r2SCAN meta-GGA run on ruthenium aluminide (RuAl) in Pm-3m, vanadium diffusing by the vacancy mechanism, initial configuration V on Ru site plus V(Ru), ground-state pair has V shifted to the Al site finished: Bader charge on V in the most stable configuration = 1.12 e, magnetic moment of V in the lowest-energy state = 0 μ_B, defect-induced volume change upon relaxation, lowest-energy state = 2.0 Å^3, d_min(V-Ru) in the lowest-energy configuration = 2.40 angstrom, d_min(V-Al) in the lowest-energy configuration = 2.82 angstrom
r2SCAN meta-GGA run on an extra V atom in amorphous NbN, relaxed from the largest voids, mean over sites (remark: a learned potential made the glass) finished: Bader effective charge of V at the easiest hop's saddle, positive for electron loss = 1.10 e, atoms-in-molecules (AIM) volume of V at the saddle of the easiest diffusion jump = 11.4 Å^3, atomic magnetic moment of V at the saddle of the minimum-barrier hop = 0.8 μ_B, nearest-neighbor distance of V at the saddle point of the lowest-barrier hop = 1.91 angstrom
r2SCAN meta-GGA run on trinickel silicide (Ni3Si) in Pm-3m, vanadium at the nickel position finished: Bader charge on V = 1.09 e, magnetic moment on the V atom = 0.9 μ_B, trace of the relaxation volume tensor = 4.3 Å^3, minimum V-Ni distance = 2.45 angstrom, minimum V-Si distance = 2.56 angstrom
r²SCAN+rVV10 run on one V atom on free-standing monolayer 1H-MoTe2 with one Te vacancy in the upper face, where it lands from below finished: Bader charge of V = 0.82 e, Hirshfeld magnetic moment of V = 3.31 μ_B, total magnetisation = 5 μ_B, shortest V-Te distance = 2.63 angstrom, shortest V-Mo distance = 3.19 angstrom
r2SCAN meta-GGA run on zirconium disilicide (ZrSi2) in Cmcm, vanadium diffusing by the vacancy mechanism, substitutional on the Zr site, bound to V_Zr, lattice parameters c < a < b finished: Bader charge on V at the saddle point = 0.85 e, magnetic moment of V at the transition state = 0 μ_B, V_rel (saddle point) = -2.4 Å^3, nearest vanadium-silicon distance at the transition state = 2.30 angstrom
r2SCAN meta-GGA run on NiSi in Pnma, V on Ni's site finished: Bader charge on V = 0.86 e, magnetic moment on the V atom = 0.69 μ_B, trace of the relaxation volume tensor = 5.3 Å^3, minimum V-Si distance = 2.33 angstrom, minimum V-Ni distance = 2.62 angstrom
r2SCAN meta-GGA run on tantalum nitride (TaN) in P-62m, vanadium interstitial migration finished: Bader charge on V in the most stable configuration = 0.84 e, magnetic moment of V in the lowest-energy state = 0 μ_B, defect-induced volume change upon relaxation, lowest-energy state = 13.1 Å^3, d_min(V-N) in the lowest-energy configuration = 2.20 angstrom, d_min(V-Ta) in the lowest-energy configuration = 2.28 angstrom
r2SCAN meta-GGA run on an extra V atom in amorphous Si3N4, charge +2, mean over cells' lowest sites (remark: a learned potential made the glass; the guest binds to a flaw of the glass in some cells) finished: Bader charge of V = 1.45 e, total magnetisation = 2.5 μ_B
r2SCAN meta-GGA run on ruthenium monosilicide (RuSi) in Pm-3m, vanadium at the ruthenium position finished: Bader charge on V = 0.72 e, magnetic moment on the V atom = 0 μ_B, trace of the relaxation volume tensor = -0.8 Å^3, minimum V-Si distance = 2.48 angstrom, minimum V-Ru distance = 2.97 angstrom